First-principles data

When an O vacancy near the amorphous-Al2O3/bixbyite-In2O3(001) interface (4.0 Å from interface 1 in a-Al2O3, coordinated by 3 Al) is calculated with DFT (r2SCAN) (remark: one site in one model; shallow levels aren't counted; includes a wider rearrangement of the stack; a lower structure may be missing), the thermodynamically stable charge state for all Fermi levels in the gap of bixbyite In2O3 is 2 e.